Compound, Space group, experimental value, Functional, Result
monazite-(Nd) (NdPO4), -, -, r2SCAN0, C33 213 GPa; C44 60.8 GPa; C66 57.4 GPa
Sr-åkermanite (Sr2MgSi2O7), "P-42_1m, #113", formation enthalpy -921.74 kcal/mol (298 K), PBE, formation energy per atom -3.0 eV per atom